Simulation summary

With PBEsol ΔSCF on HSE06 geometries, we obtain for a Si atom (bonded to 4 Si at 2.33 to 2.38 Å; 3.8 Å from the defect's centre; 8.5 Å into the Si from the interface) at a Si vacancy (charge -1; spin moment 1 μB; 6.7 Å into the Si from the interface) in a stack of SiO2-on-silicon system with (110) substrate orientation (remark: atoms' shifts narrowly missed their lab check; one small model of the interface; the frozen core made Si's shifts 12% too large in test molecules) an initial-state (IS) core-level shift ΔE_IS of Si 2p, with the mean binding energy inside the defect-free silicon taken as zero of -0.36 eV and a screening contribution to the Si 2p binding-energy shift with respect to the average inside the silicon without the defect of -0.04 eV. With r2SCAN ΔSCF, we obtain for interstitial H (H(i)) in zinc-blende SiGe (an ordered alloy, charge -1, atom: Si with 1 H at 1.61 Å and 4 Ge at 2.38 to 2.63 Å, 1.6 Å from the defect) (remark: such values missed their lab check; one k-point can split like atoms by about 0.3 eV; the frozen core may make Si's shifts 10 to 20% too large) an initial-state contribution to the Si 2p core-level shift relative to the perfect crystal of -0.54 eV and a ΔE_B(Si 2p) due to final-state effects (vs. the pristine host) of 0.07 eV.